Computed values

r2SCAN+rVV10//rev-vdW-DF2 predicts that AlCl2I* on Al-terminated Al3Ti(110) (remark: the same calculation in rev-vdW-DF2 missed its lab check) has an adsorption energy ΔE$_{ads}$ (exothermic negative) of -2.26 eV and a formation energy relative to Al(s), HCl(g), HI(g) and H$_{2}$(g) of -5.28 eV.

optB88-vdW//rev-vdW-DF2 gives SiHCl3 adsorbed on Si-terminated CoSi2(111) (remark: the same calculation in rev-vdW-DF2 missed its lab check) an adsorption energy ΔE$_{ads}$ (exothermic negative) of -0.50 eV and a formation energy taking HCl(g), SiH$_{4}$(g) and H$_{2}$(g) as reference states of -3.00 eV.

r2SCAN+rVV10 gives CH$_{3}$F adsorbed on OH-terminated amorphous Al$_{2}$O$_{3}$ (7.2 OH nm⁻²) (non-dissociative adsorption, θ = 0.90 nm⁻²) (remark: not checked against measurements; one small patch, and a learned potential made the glass; the surface is metastable, as it has a lower form) an adsorbate binding energy E$_{b}$ (more negative = stronger binding) of -0.65 eV.

r2SCAN+rVV10//rev-vdW-DF2 predicts that adsorbed CH$_{3}$CHCH$_{2}$ on Rh(211) (remark: the same calculation in rev-vdW-DF2 missed its lab check; the slab's lower magnetic state isn't used) has an adsorption energy ΔE$_{ads}$ (exothermic negative) of -1.95 eV and a formation energy ΔE$_{f}$ with respect to gaseous CH$_{4}$ and H$_{2}$ of 1.21 eV.

r2SCAN+rVV10 predicts that InMe3 adsorbed on Si(110), with one H on each top Si atom (coverage 0.80 per nm², intact) (remark: not checked against measurements) has an adsorbate binding energy E$_{b}$ (more negative = stronger binding) of -0.46 eV.

HSE06-D3//r2SCAN+rVV10 gives BuOH adsorbed on amorphous SiO2 with 4.1 Si-CH3 per nm² (coverage 0.69 per nm², intact) (remark: not checked against measurements; one small patch, and a learned potential made the glass) an adsorbate binding energy E$_{b}$ (more negative = stronger binding) of -0.66 eV.

RPBE//rev-vdW-DF2 predicts that CO adsorbed on Si-terminated C49-TiSi2(021) (axes a < c < b) (remark: the same calculation in rev-vdW-DF2 missed its lab check) has an adsorption energy ΔE$_{ads}$ (exothermic negative) of -0.69 eV and a formation energy taking CH$_{4}$(g), H$_{2}$O(g) and H$_{2}$(g) as reference states of 2.03 eV.

ωB97M-V//r2SCAN+rVV10 gives trisilylamine adsorbed on 4H-SiC(0001), with one OH on each top Si atom (non-dissociative adsorption, θ = 1.02 nm⁻²) (remark: not checked against measurements; an idealized termination) an adsorbate binding energy E$_{b}$ (more negative = stronger binding) of -0.55 eV.

r2SCAN+rVV10 gives BMe3 adsorbed on Ir(111), with a quarter layer of O in fcc hollows (2×2) (non-dissociative adsorption, θ = 0.98 nm⁻²) (remark: not checked against measurements) an adsorbate binding energy E$_{b}$ (more negative = stronger binding) of -0.68 eV.

rev-vdW-DF2//r2SCAN+rVV10 gives InCl$_{3}$ on the clean wurtzite ZnO(10$\bar{1}$0) surface (non-dissociative adsorption, θ = 0.75 nm⁻²) (remark: not checked against measurements; counts from the monomer, though the vapour can be largely dimers) an adsorbate binding energy E$_{b}$ (more negative = stronger binding) of -3.03 eV.

HSE06-D3//r2SCAN+rVV10 gives HfCl$_{4}$ on clean α-MoO$_{3}$(010) (non-dissociative adsorption, θ = 0.77 nm⁻²) (remark: not checked against measurements) an adsorbate binding energy E$_{b}$ (more negative = stronger binding) of -0.68 eV.

rev-vdW-DF2//r2SCAN+rVV10 gives SO$_{2}$ on fluorinated monoclinic HfO$_{2}$($\bar{1}$11) with 18.3 F/nm² (non-dissociative adsorption, θ = 0.76 nm⁻²) (remark: not checked against measurements; the surface is metastable, as it has a lower form; a bond of the surface opens) an adsorbate binding energy E$_{b}$ (more negative = stronger binding) of -0.50 eV.